Computed values

Crystal  Theory  Remark  Result
amorphous 24.2In2O3·44.7ZnO·31.1SnO2  r2SCAN+rVV10  a learned potential made the glass; this method failed its lab check; its conductivities tend to be low  κAF at 100 K 0.456 W/(m·K); κAF at 150 K 0.594 W/(m·K); κAF at 200 K 0.689 W/(m·K); κAF at 250 K 0.754 W/(m·K); κAF at 400 K 0.854 W/(m·K); κAF at 500 K 0.883 W/(m·K)
amorphous Ge16Te63Se21  r2SCAN+rVV10  a learned potential made the glass; this method failed its lab check; its conductivities tend to be low  κAF at 600 K 0.124 W/(m·K)
amorphous 55.1SnO2·23.2Ga2O3·21.7In2O3  r2SCAN+rVV10  a learned potential made the glass; this method failed its lab check; its conductivities tend to be low  κAF at 100 K 0.447 W/(m·K); κAF at 150 K 0.594 W/(m·K); κAF at 200 K 0.696 W/(m·K); κAF at 250 K 0.767 W/(m·K); κAF at 400 K 0.879 W/(m·K); κAF at 500 K 0.913 W/(m·K)
amorphous 80SnO2·14GeO2·6ZnO  r2SCAN+rVV10  a learned potential made the glass; this method failed its lab check; its conductivities tend to be low  κAF at 600 K 0.881 W/(m·K)
amorphous 45Ga2O3·21.7In2O3·33.3ZnO  r2SCAN+rVV10  a learned potential made the glass; this method failed its lab check; its conductivities tend to be low  κAF at 600 K 0.896 W/(m·K)
amorphous As11Sb50Se39  r2SCAN+rVV10  a learned potential made the glass; this method failed its lab check; its conductivities tend to be low  κAF at 600 K 0.173 W/(m·K)
amorphous 58.6HfO2·14.9Al2O3·26.4TiO2  r2SCAN+rVV10  a learned potential made the glass; this method failed its lab check; its conductivities tend to be low  κAF at 100 K 0.381 W/(m·K); κAF at 150 K 0.555 W/(m·K); κAF at 200 K 0.692 W/(m·K); κAF at 250 K 0.795 W/(m·K); κAF at 400 K 0.970 W/(m·K); κAF at 500 K 1.03 W/(m·K)
amorphous 55.3SnO2·14.7Ga2O3·27.1ZnO·2.9In2O3  r2SCAN+rVV10  a learned potential made the glass; this method failed its lab check; its conductivities tend to be low  κAF at 600 K 0.943 W/(m·K)
amorphous 34.2Ta2O5·65.8HfO2  r2SCAN+rVV10  a learned potential made the glass; this method failed its lab check; its conductivities tend to be low  κAF at 100 K 0.376 W/(m·K); κAF at 150 K 0.513 W/(m·K); κAF at 200 K 0.617 W/(m·K); κAF at 250 K 0.696 W/(m·K); κAF at 400 K 0.831 W/(m·K); κAF at 500 K 0.875 W/(m·K)
amorphous 72.2HfO2·18.3La2O3·9.5ZrO2  r2SCAN+rVV10  a learned potential made the glass; this method failed its lab check; its conductivities tend to be low  κAF at 100 K 0.406 W/(m·K); κAF at 150 K 0.549 W/(m·K); κAF at 200 K 0.653 W/(m·K); κAF at 250 K 0.726 W/(m·K); κAF at 400 K 0.838 W/(m·K); κAF at 500 K 0.872 W/(m·K)
amorphous Si71C23O6 (density 2.424 g/cm³)  r2SCAN+rVV10  a learned potential made the glass; this method failed its lab check; its conductivities tend to be low  κAF at 600 K 0.840 W/(m·K)
amorphous Si63B25Zn12 oxide  r2SCAN+rVV10  a learned potential made the glass; the cells have voids; this method failed its lab check; its conductivities tend to be low  κAF at 600 K 0.910 W/(m·K)
amorphous 85TiO2·15PbO  r2SCAN+rVV10  a learned potential made the glass; this method failed its lab check; its conductivities tend to be low  κAF at 100 K 0.439 W/(m·K); κAF at 150 K 0.651 W/(m·K); κAF at 200 K 0.806 W/(m·K); κAF at 250 K 0.916 W/(m·K); κAF at 400 K 1.09 W/(m·K); κAF at 500 K 1.15 W/(m·K)
amorphous Si46C54 (density 2.572 g/cm³)  r2SCAN+rVV10  a learned potential made the glass; the glass is under strong stress; this method failed its lab check; its conductivities tend to be low  κAF at 600 K 1.53 W/(m·K)
amorphous Ge50S25Se25  r2SCAN+rVV10  a learned potential made the glass; this method failed its lab check; its conductivities tend to be low  κAF at 100 K 0.192 W/(m·K); κAF at 150 K 0.210 W/(m·K); κAF at 200 K 0.218 W/(m·K); κAF at 250 K 0.222 W/(m·K); κAF at 400 K 0.227 W/(m·K); κAF at 500 K 0.228 W/(m·K)
amorphous 66.3SiO2·20.5Al2O3·13.3MgO  r2SCAN+rVV10  a learned potential made the glass; this method failed its lab check; its conductivities tend to be low  κAF at 600 K 1.19 W/(m·K)